[r²SCAN] Zn4Cd3Se7 in R3: electron effective mass = 0.11 m_e
[r2SCAN+rVV10] NiV4 in C2/m: formation energy = -0.06 eV/atom
[GGA-PBEsol] GaInZn4O7 in P63/mmc, +1% [1-100] uniaxial strain: energy relative to the unstrained cell = 0.516 meV/atom, uniaxial stress, positive in tension = 1.418 GPa
[r²SCAN] AuBa2O2Br in R-3m: lattice constant a = 4.340 Å, lattice constant c = 29.91 Å, density = 5.958 g/cm³, mean distance to the nearest neighbour = 2.436 Å